DFT results

formula  symmetry  case  theory  result
Cs$_{2}$HBr  R$\bar{3}$m  -  r²SCAN  magnetic moment 0.00 μB per atom
Zr4IrTe3  P-6m2  -  r²SCAN  rigidity modulus 54 GPa; Young's modulus 136 GPa
LaAgOSe  P4/nmm  element: Ag  a learned potential, harmonic, on a structure that the potential relaxed and DFT didn't  MLIP-predicted lowest ω$_{opt}$(Γ) (< 0 if imaginary) 49 1/cm; highest zone-centre mode wavenumber from an ML force field neglecting LO/TO splitting 451 1/cm; minimum phonon frequency over cell-doubling q-points with a machine-learned interatomic potential (negative values denote imaginary frequencies) 35 1/cm; largest imaginary phonon frequency from a machine-learning potential (given as negative, 0 if none) 0 1/cm; upper limit of the phonon spectrum predicted by an ML potential 540 1/cm; MLIP-predicted mean phonon wavenumber 185 1/cm
Gd$_{2}$Co$_{5}$B$_{4}$  Fmmm  -  r²SCAN  largest site-resolved magnetic moment 7.06 μB; magnetization 1.27 T; modulus of the electron spin polarization P(E$_{F}$) 24 %; FM stabilisation energy against the most favourable competing order -1 meV per magnetic atom
RbSnBi  P6$_{3}$mc  -  PBE  calculated density 5.38 g cm⁻³; ΔE vs. competing phases -28 meV per atom; cohesive energy (E$_{coh}$) 2.43 eV atom⁻¹
MgSiF$_{6}$  R$\bar{3}$  -  r²SCAN  average volume per atom 11.2 Å³/atom
RaMnO$_{2}$  Cmcm  double counting: following, kelvin: 600  PBEsol+DMFT at 600 K  relative spectral weight of the magnetic ions at the poorer edge of that gap 0.0 %
Cs2TaBr4F2  C2/m  -  r2SCAN+rVV10  magnetic moment 0.00 μB per atom